Calculated properties

Within DFT-LDA, the (11-20) BeGePAs surface [#160] (5.7 Å film) (remark: doubtful) is found to have a DOS within ~0.2 eV of E_F of 0.268 states/eV per atom.